First-principles data

Task: estimate the r2SCAN+U, with HSE06's ε∞ result for VCrSr₂O₆ in Fm3̄m.
Answer: maximum phonon frequency ω_max at Γ (with NAC) 788 cm^-1 and greatest of the three principal refractive indices 2.48

Task: estimate the r²SCAN result for HeB₁₂ in R3̄m.
Answer: ΔH_f 0.1 eV atom⁻¹

Task: estimate the r2SCAN+rVV10 result for RhSr₃H₄O in P4/mmm.
Answer: cell volume per atom 14 A^3/atom

Task: estimate the phonons alone in r2SCAN, at 300 K result for Hf2BTe in P63/mmc.
Answer: electron mean free path λ at 300 K (r2SCAN) 5.6 nm